DFT results

rutile germania (space group P4$_2$/mnm), $\mathrm{Al_{i}}$ center, charge state +3 by DFT (r2SCAN) -> smallest eigenvalue of the on-site force-constant matrix of Al 11.3 eV/Å², Al self-force constant in the principal direction of intermediate stiffness 21.9 eV/Å², maximum principal value of the onsite force-constant tensor Φ$_{ii}$ of the aluminum atom 49.0 eV/Å²